Calculations on Ti3CO3 (P21/m) with r2SCAN yield a ρ of 4.54 g/cm³, an energy above the lowest-energy combination of other phases of 27 meV per atom, a cohesive energy (E_coh) of 6.86 eV per atom and a DOS at EF of 0.25 per eV per atom.

With RPBE, we obtain for the (001) CsPd3Se3 surface (Fmmm) (slab: large) (remark: relaxed again to a c axis 8% longer than its try's) an adsorption energy of OH calculated with the RPBE functional of 1.26 eV, an adsorption energy of OOH calculated with the RPBE functional of 4.27 eV and an OH adsorption energy minus OOH adsorption energy using the RPBE functional of -3.02 eV.

With r2SCAN, we obtain for the (10-12) Y2HfN3 surface (P-3m1) a r²SCAN adsorption energy E_ads of molecularly adsorbed NH3 of -0.73 eV.

Calculations on Li2Ta5Ru3Ir3Al2Sn3 (Imm2) with r2SCAN yield a theoretical minimum direct band gap of 0.63 eV.

Calculations on Ba5BeTa24O66 (P1) (compare: mixture) with RPBE against the same mixture relaxed again yield a RPBE formation energy with respect to the mixture of competing phases of 27 meV per atom.

Calculations on Y2CSe (P63/mmc) with r2SCAN yield a cell volume per atom of 20.3 Å^3/atom.

With r2SCAN, we obtain for the (10-17) IrCu2Zn surface (R3m) a surface energy σ of 1.66 J m-2.

Calculations on Sr5Nb14O28 (P-6) with r2SCAN yield a ρ of 5.43 g/cm³, an energy above the lowest-energy combination of other phases of 121 meV per atom, a cohesive energy (E_coh) of 6.56 eV per atom and a DOS at EF of 0.15 per eV per atom.

With r2SCAN, we obtain for W2N (P63/mmc) a formation energy from the elements of -0.25 eV per atom. In the lab, W2N (Fm-3m) shows a formation enthalpy of -17 kcal/mol (298 K).

With G0W0@r2SCAN, we obtain for Zr2VW2ReO16 (Pm) a theoretical G0W0 band gap of 4.11 eV.

With r2SCAN, we obtain for the (111) ZrNbN2 surface (P4/nmm) a work function of 2.43 eV.

Calculations on thulium hafnate (P1) with HSE06 (remark: 4f levels left out) yield a theoretical E_gap of 5.57 eV.

With r2SCAN, we obtain for the (010) BaIrZn2 surface (Cmcm) a surface energy σ of 0.59 J m-2.

Calculations on the (100) surface of CoV3O9 (C2/c) with r2SCAN yield an adsorption energy of H2O at a cation site of -1.19 eV, an adsorption energy of NH3 at a cation site of -1.92 eV and a ΔΔE_ads(H2O − NH3) at a metal/metalloid ion site of 0.73 eV.

With r2SCAN, we obtain for a neutral O vacancy in AgOsO3 (F-43m) a vacancy-induced change in total magnetic moment of 0.02 Bohr magnetons.

Calculations on the (001) Cs5Ge3 surface (C2) with r2SCAN yield a surface energy σ of 0.08 J m-2.

With r2SCAN+U, we obtain for Li2HfWO6 (R3) a cell volume per atom of 10.6 Å^3/atom.

Calculations on LiMgSb (P63mc) with r2SCAN+rVV10 yield a formation energy from the elements of -0.61 eV per atom.

Calculations on HgIn3Ge3TaO14 (R-3m) with HSEsol yield a theoretical E_gap of 2.30 eV.

Calculations on Ta3Se2 (I4/mmm) with r2SCAN+rVV10 yield a cell volume per atom of 19.4 Å^3/atom.

With HSE06, we obtain for Bi2SeS2 (Pnma) a theoretical E_gap of 1.79 eV.

With r2SCAN, we obtain for NaCr2O4 (Fd-3m) a cell volume per atom of 10.9 Å^3/atom.

With r2SCAN, against HSE06's band edges, we obtain for a substitutional B impurity at the Si site in RaGeSi5N8 (Cm) a donor energy level below the bottom of the conduction band of 3.60 eV, an acceptor level above the VBM of 1.68 eV and an energy separation between the deepest defect level and the nearest band edge of 1.68 eV.

With LDA, we obtain for Zr2W3Re (R-3m) a ρ of 14.53 g/cm³, an energy above the lowest-energy combination of other phases of -16 meV per atom and a DOS at EF of 0.45 per eV per atom.

With r2SCAN, we obtain for HgCd2O3 (R-3m) a cell volume per atom of 15.1 Å^3/atom.

With vdW-DF-cx, we obtain for SrCaN (R-3m) a ρ of 3.05 g/cm³, an energy above the lowest-energy combination of other phases of 17 meV per atom and a DOS at EF of 0.31 per eV per atom.

Calculations on the (001) FeCo2Si3 surface (Pnma) with r2SCAN yield a work function of 4.64 eV.

With r2SCAN+U, we obtain for La4MgFe2O12 (R-3) a ρ of 6.60 g/cm³ and an energy above the lowest-energy combination of other phases of 51 meV per atom.

With r2SCAN+U, we obtain for nickel gallate (P4122) a ρ of 6.16 g/cm³ and an energy above the lowest-energy combination of other phases of -45 meV per atom.

With RPA, on RPBE's structures, we obtain for the (010) Mo5ReAsTe7 surface (P1) (sites: 1) an E_ads(H) from the RPA of -0.32 eV, an E_ads(Cl) from the RPA of -0.89 eV and a RPA adsorption energy of H relative to that of Cl of 0.57 eV.

Calculations on Rb2Nb40Sb11Te4I2 (Imm2) with r2SCAN+rVV10 yield a cell volume per atom of 21.5 Å^3/atom.

Calculations on lithium dichromate (P21/c) with HSE06 yield a theoretical minimum direct band gap of 3.97 eV.